| crystal | symmetry | case | method | result |
|---|---|---|---|---|
| rhombohedral palladium monotelluride | #166 | neutral point defect Hᵢ, supercell of 28 atoms | r2SCAN | density of states N(E) averaged over approximately E_F ± 0.4 eV 0.482 states/eV per atom |
| tetragonal GaNRuSr₂ | #123 | neutral point defect V_Sr, 30 atoms per supercell, pure elements as reference | MACE-MPA-0 (machine-learned potential) | E_form 0.27 eV |
| tetragonal Ba₄Pd₂Pt | #122 | neutral point defect V_Pt, 28 atoms per supercell, pure elements as reference | PBEsol | E_form 1.17 eV |
| cubic AsNi₂ | #225 | - | MACE-MPA-0 (machine-learned potential) | compression modulus 153 GPa |